Computed values

GGA-PBE gives Sr6N2BiAs (Fm-3m, no. 225) a single-crystal elastic constant C44 of 35.86 GPa, a Hill-averaged Poisson ratio of 0.173, a polycrystalline P-wave velocity of 4.395 km s⁻¹, an isotropic aggregate VS of 2.763 km s⁻¹ and a Debye temperature from elastic constants of 298.2 K.
GGA-PBEsol gives rhombohedral KNbO3 (R3m, no. 160) (-2% uniaxial strain along [11-20]) an energy difference ΔE with respect to the unstrained lattice of 2.866 meV atom⁻¹ and a uniaxial stress (tension positive) of -3.729 GPa.
As measured, unstrained BaO2 (I4/mmm) has a refractive index of 1.775 (at 589 nm, middle principal value). GGA-PBE predicts that CaC2-type BaO2 (+1.8% shear strain between [001] and [100]) has a lowest zone-center optical phonon frequency (negative if imaginary) of 130.4 cm-1, an average high-frequency dielectric constant of 3.529 and a directionally averaged long-wavelength refractive index of 1.879.
PBE+D4 predicts that InBP2 (R3m) (-2.4% biaxial strain in the (0001) plane) has a density of states within about 0.2 eV of the Fermi energy of 0.152 states/eV per atom and a mean Fermi velocity ⟨vF⟩ of 3.945 10⁵ m/s.
GGA-PBEsol gives Co2NCl (P3m1) a density of states within about 0.2 eV of the Fermi energy of 0.958 states/eV per atom, a mean Fermi velocity ⟨vF⟩ of 1.462 10⁵ m/s, a spin polarization near the Fermi level of -38.29 % and a maximum local spin moment of 1.620 μB.
GGA-PBE gives SnSrTi2O6 (Amm2) a V/N of 12.8 Å3/atom.
HSE06 hybrid DFT predicts that K2TaVO6 (Fm-3m, no. 225) (on the lattice of K2TaNbO6) has a calculated minimum direct band gap of 1.667 eV.
r2SCAN meta-GGA gives Pd3P (Pnma) (-0.8% uniaxial strain along [010]) a density of states within about 0.4 eV of the Fermi energy of 0.359 states/eV per atom, an energy difference ΔE with respect to the unstrained lattice of 0.440 meV atom⁻¹ and a uniaxial stress (tension positive) of -0.978 GPa.
GGA-PBEsol gives Ca3Zn4Sb4 (Immm) a density of states within about 0.4 eV of the Fermi energy of 0.277 states/eV per atom.
GGA-PBEsol predicts that AlTa2C3 (Cmcm, no. 63) (on the lattice of HfTa2C3) has a mean nearest-neighbour (NN) spacing of 2.206 Å and a mean Al-site bond distance (CN = 6) of 2.239 Å.
r2SCAN meta-GGA gives Pb3Si5 (Pmm2) a V/N of 26.9 Å3/atom.
GGA-PBEsol predicts that Ba3HfTi2O9 (Amm2, no. 38) (-2.4% uniaxial strain along [001]) has a V/N of 13.1 Å3/atom.
GGA-PBE gives Si2GeSn (P3m1) (remark: without LO-TO splitting) a highest Γ-point phonon frequency of 370 cm-1.
SevenNet-l3i5 (machine-learned potential) predicts that ordered InP0.5As0.5 (P-4m2, no. 115) has a relative energy vs. the P3m1 polymorph of -11.67 meV atom⁻¹.
GGA-PBEsol predicts that Pb2FeTeO6 (Fm-3m, no. 225) has a crystal density of 8.883 g cm⁻³, a mean nearest-neighbour (NN) spacing of 2.166 Å, a lattice parameter a of 8.035 Å and a mean Pb-site bond distance (CN = 12) of 2.841 Å.
DFT-LDA gives SnVS2Te2 (P-6m2, no. 187) a density of states within about 0.2 eV of the Fermi energy of 0.434 states/eV per atom, a spin polarization near the Fermi level of -18.62 % and a maximum local spin moment of 0.720 μB.